Computed values

CaNi2Cd [R-3m] / DFT (PBEsol) / θ_D from the mean sound velocity: 267.0 K
AlInSSe2 [Cc, #9] / PET-OMat-S (machine-learned potential) / θ_D from the mean sound velocity: 206.6 K
InGa5NPAs4 [Pmm2, #25] / DFT (PBEsol) / θ_D from the mean sound velocity: 347.1 K
Nb5Mn [Cmmm] / hybrid DFT (HSE06) / θ_D from the mean sound velocity: 288.6 K
CaCu2Sn [P4/mmm] / DFT (PBEsol) / θ_D from the mean sound velocity: 282.9 K
SrZrAu2 [P4/mmm] / DFT (PBEsol) / θ_D from the mean sound velocity: 192.3 K
Nb3CN2 [Amm2, #38] / DFT (PBEsol) / θ_D from the mean sound velocity: 675.6 K
Al5P4Sb [Cm] / MACE-MPA-0 (machine-learned potential) / θ_D from the mean sound velocity: 444.6 K
Ga2AlN2As [Imm2, #44] / PET-OMat-S (machine-learned potential) / θ_D from the mean sound velocity: 484.4 K
Ba4SSe3 [P4/mmm, #123] / DFT (LDA) / θ_D from the mean sound velocity: 229.8 K
Rh-Zr-Cd compound Rh2Zr3Cd [Fmmm, #69] / DFT (PBEsol) / θ_D from the mean sound velocity: 264.7 K
Mg2GeO4 [P-3m1] / DFT (PBEsol) / θ_D from the mean sound velocity: 595.0 K
Sc2Ru3Sn [Cmmm] / hybrid DFT (HSE06) / θ_D from the mean sound velocity: 414.7 K
Hf-Zr-Au compound HfZr3Au8 [Immm, #71] / DFT (PBEsol) / θ_D from the mean sound velocity: 207.3 K
TiTaN2 [P-3m1] / DFT (PBEsol) / θ_D from the mean sound velocity: 689.2 K
Cd2Zn2SeTe3 [P-4m2] / DFT (LDA) / θ_D from the mean sound velocity: 198.5 K
Ca2SnGeTe4 [P2/m, #10] / B3LYP / θ_D from the mean sound velocity: 231.6 K
yttrium platinum phosphide (YPtP2) [I-4m2, #119] / DFT (PBEsol) / θ_D from the mean sound velocity: 367.4 K
Sc2NiZn [Fm-3m] / DFT (PBEsol) / θ_D from the mean sound velocity: 366.2 K
Pd-Cu-In compound PdCu2In [P4/mmm, #123] / DFT (PBEsol) / θ_D from the mean sound velocity: 298.7 K
MgPbS2 [P63mc] / DFT (LDA) / θ_D from the mean sound velocity: 187.6 K
copper niobium sulfide (CuNb2S6) [P-1, #2] / MACE-MPA-0 (machine-learned potential) / θ_D from the mean sound velocity: 239.9 K
La3P2O [Immm] / DFT (PBEsol) / θ_D from the mean sound velocity: 328.3 K
PbSi4C5 [I-4, #82] / DFT (PBEsol) / θ_D from the mean sound velocity: 765.7 K